Calculated properties

## monoclinic HfO$_2$(001) after amination to coverages of 3.8 nm⁻² bridging NH$_2$ and 3.8 nm⁻² bridging OH, reaction HfCl4 → HfCl3* + Cl*, 1.06 nm² supercell
r2SCAN+rVV10 results
remark: the slab has a lower form
Hf–N bond length of the newly formed bond in the product: 2.09 Å
Cl–Hf bond length of the newly formed bond in the product: 2.62 Å